Simulation summary

wurtzite AlN (P63mc), Os on Al's site, charge 0, spin 1/2, about Cs symmetry, nucleus: Al with 4 N at 1.88 to 1.90 Å, 3.15 Å from the atom with the most spin, mean of 2 alike
functional: HSE06
remark: the isotropic part lacks core polarization
isotropic component of the aluminum-27 hyperfine interaction: 18.4 MHz
²⁷Al dipolar hyperfine coupling b (A∥ = a_iso + 2b): 1.07 MHz

alpha-Al2O3, rhenium-on-aluminum substitution (ReAl), charge -1, spin 1/2, about C1 symmetry, nucleus: Al with 6 O at 1.81 to 1.98 Å, 3.47 Å from the atom with the most spin
functional: HSE06
remark: the isotropic part lacks core polarization
isotropic component of the aluminum-27 hyperfine interaction: 11.4 MHz
²⁷Al dipolar hyperfine coupling b (A∥ = a_iso + 2b): 0.95 MHz